DFT results

amorphous SiO2 of ordinary density, built by bond switching, one CH4 molecule, at one cell's bottleneck, in a ring of 7 Si and 7 O atoms, centred 2.29 Å from the nearest atom of the undisturbed glass, closest contact H to O 2.18 Å by r²SCAN+rVV10 (remark: not checked against measurements; the glass is a bond-switching model) → ETS − E_gas for permeation (TS: highest point of the easiest path through the glass, gas: free-gas reference state) 1.28 eV, diffusion barrier (highest point on the lowest-barrier path through the glass, relative to the lowest-energy site) 1.59 eV, change in the permeation barrier due to zero-point motion 0.14 eV
amorphous SiOCN containing 11 atomic percent hydrogen (modeled as Si40O40N18C10H14), one He atom, in the ring of 9 Si, 1 C, 3 N and 5 O atoms forming one cell's bottleneck, centered 2.14 Å from the closest atom of the undeformed glass, with a closest contact of 2.19 Å between He and H by r²SCAN on r²SCAN+rVV10 geometries (remark: not checked against measurements; the glass is a bond-switching model) → ETS − E_gas for permeation (TS: highest point of the easiest path through the glass, gas: free-gas reference state) 0.34 eV, diffusion barrier (highest point on the lowest-barrier path through the glass, relative to the lowest-energy site) 0.34 eV
hydrogenated amorphous silicon carbide (a-SiC:H, 42 at.% H, Si40C44H60 cell), one N2 molecule, at one supercell's bottleneck, with a closest N–H contact of 2.06 Å and its centre 1.63 Å from the nearest atom of the empty host by r²SCAN+rVV10 (remark: not checked against measurements; the glass is a bond-switching model; the top is approximate, as no saddle converged) → ETS − E_gas for permeation (TS: highest point of the easiest path through the glass, gas: free-gas reference state) 1.19 eV, diffusion barrier (highest point on the lowest-barrier path through the glass, relative to the lowest-energy site) 1.18 eV, change in the permeation barrier due to zero-point motion 0.05 eV
amorphous SiO2 with one OH group per six Si atoms (Si36O75H6 model), one HCl molecule, at one supercell's bottleneck, ringed by 7 Si and 7 O atoms and centred 2 Å from the nearest atom of the empty host, with a closest H–O contact of 1.82 Å by r²SCAN on r²SCAN+rVV10 geometries (remark: not checked against measurements; the glass is a bond-switching model; a lower path may be missing) → ETS − E_gas for permeation (TS: highest point of the easiest path through the glass, gas: free-gas reference state) 1.75 eV, diffusion barrier (highest point on the lowest-barrier path through the glass, relative to the lowest-energy site) 1.99 eV